PBE0-D3(BJ)/SMD//B3LYP-D4 with no outer waters gives the aqueous conversion of [CeF2(H2O)7]²⁺ (tricapped trigonal prismatic, singlet) to [CeF2(H2O)6]²⁺ (dodecahedral, singlet) (balanced by liquid water) (remark: not checked against measurements) a standard-state Gibbs free energy change (25 °C) of -25.8 kJ/mol.
RPBE at r²SCAN's lattice predicts that vanadium incorporated on the Si sublattice next to P incorporated on the Si sublattice in 4H-silicon carbide (4H structure, charge state +1, defect point group C1) has a mean P–C distance (defect P to 4 C neighbours) of 1.816 Å.
r2SCAN predicts that an O atom (bonded to 2 In and 1 Ga; 1.83 Å from the defect) at interstitial H (charge +1; as a hydroxyl; nearest metals In at 2.5 Å, In at 2.6 Å, Ga at 2.6 Å, In at 3.0 Å and In at 3.3 Å) in amorphous In-Ga oxide (In:Ga = 2:1) (remark: such values missed their lab check; a learned potential made the glass) has a C_Q (e²qQ/h) of ¹⁷O of -3.14 MHz and an asymmetry parameter η of the electric field gradient tensor of 0.85.
r2SCAN gives 1L-Ga$_{2}$Te$_{3}$ (α-In$_{2}$Se$_{3}$ type) (in a form with sixfold metals and the middle anion centred (AbCaB), on its own relaxed lattice) (remark: not checked against measurements; the gap closes away from the polar form, so it's sensitive to the k-mesh; the polar form is unstable) an energy relative to the polar form of 410.47 meV per 5-atom cell.
r²SCAN+rVV10 gives perovskite CaTiO$_{3}$:Na,Ta (2 Na_Ca + 2 Ta_Ti per 8 f.u.) (single stress-free SQS cell, P1) (remark: not checked against measurements) an average length of the bonds to sodium of 2.518 Å, a d$_{min}$ of Na bonds of 2.315 Å, an effective coordination number of Na of 7.3, a maximum Na displacement from the ideal position of 0.12 Å, an average length of the bonds to calcium of 2.462 Å and a d$_{min}$ of Ca bonds of 2.300 Å.
r²SCAN+rVV10 predicts that γ-InSe (R3m) with 6.25 at.% of the Se sublattice occupied by N (1.1×10^21 cm^-3) (bulk layered crystal, periodic array of neutral dopants, site beside 3 In (in its layer's upper half, along z), at the undoped r2SCAN+rVV10 lattice, a competing form, moved to the site beside 3 In (in its layer's lower half, along z), site symmetry 3m) (remark: not checked against measurements) has an energy relative to the preferred configuration with 3m site symmetry of 0.01 eV, a mean NN distance d$_{NN}$ of N of 2.173 Å, an off-centre displacement of nitrogen of 0.65 Å and a total magnetization per dopant atom of 0.98 μ_B.
ωB97M-V//ωB97X-D3(BJ) gives the gas-phase dissociative ionization e⁻ + ScEt2(OH) → ScEt(OH)⁺ + C2H5 + 2 e⁻ (remark: not checked against measurements) a thermodynamic energy threshold E$_{thr}$ at 0 K of 8.40 eV.
r²SCAN+rVV10 predicts that the (010) surface of the Pbcn polymorph of HfO$_{2}$ (Δμ$_{H2O}$ = -1.5 eV (vs. the gas-phase H2O molecule, 0 K), most stable termination identified) (remark: not checked against measurements) has a surface water coverage of 3.9 H2O per nm².